Simulation summary

## Pt4RhY (Cmmm, orthorhombic)
r²SCAN results
elastic constant (C44): 77.9 GPa
elastic constant (C55): 72.4 GPa
elastic constant (C66): 79.9 GPa

## Y4RuPd3 (P4/mmm)
r²SCAN results
bulk modulus: 102 GPa

## Ce2Ge5Ir3 (Ibam, orthorhombic)
r²SCAN results
mean Bader charge (Ce): 1.58 e
mean Bader charge (Ir): -1.14 e
mean Bader charge (Ge): 0.05 e

## AsBiTe2Y4 (P2/m, monoclinic)
r2SCAN+rVV10 results
permittivity at 633 nm (ε1): 6.4
permittivity at 633 nm (ε2): 5.0